| formula | symmetry | system | functional | result |
|---|---|---|---|---|
| ZrSn₄S₂Se₈ | P3m1 | neutral Se vacancy defect (VSe) (site 1 of 8), 45-atom supercell, referenced to the pure elements | r²SCAN+D3(BJ) | formation energy 1.53 eV |
| (110)-oriented Mo₂GeSi₃ surface | P4mm | 4.6 Å slab | DFT (r2SCAN) | surface energy 2.08 J/m² |
| 3R beta-CuCNS | R3m | Te substituting for Cu, 1 in 8 | DFT (PBEsol) | net spin moment of the cell 1 μB |
| (100)-oriented CdHg₄SSe₄ surface | I-4m2 | 4.3 Å slab | DFT (r2SCAN) | electron affinity 4.22 eV |
| Ba2SrGa | P4/mmm | (110) surface, 14.5 Å film | hybrid DFT (HSE06) | work function 2.58 eV |
| Pt-Ag compound Pt₅Ag₆ | Cm | neutral Pt vacancy defect (VPt) (next to 7 Ag and 5 Pt), 33-atom host supercell | DFT (r2SCAN) | mean outward shift of the defect site's first shell of neighbours -0.033 Å; largest shift of a host atom 0.122 Å |
| MgCuSnS₄ (magnesium copper tin sulfide) | Imma | Bi at the Mg position (BiMg), 1-in-4 replacement | DFT (r2SCAN) | substitution energy 1.64 eV |
| Ta2Mo2Se7Te | Pm | neutral Ta vacancy (next to 4 Se and 2 Te), 24-atom cell, from the pure elements | rVV10 | formation energy 3.29 eV |
| SnGe₅Si₂ | I-4 | - | optB86b-vdW | calculated gap between filled and empty levels 0.157 eV |
| Ni-Au compound NiAu | P4/nmm | (001) face, 6.9 Å slab | hybrid DFT (HSE06) | work function 4.91 eV |
| W-Ir-Pt compound W₂Ir₉Pt | P4/mmm | neutral Ir vacancy defect (VIr) (site 3 of 4), 48-atom host supercell | DFT (r2SCAN) | density of states within about 0.4 eV of the Fermi level 0.662 states/eV per atom |
| In₂SiO₅ | P-1 | Ga at the In position (GaIn) (site 4 of 4), 1-in-8 replacement | SevenNet-0 (machine-learned potential) | substitution energy -0.44 eV |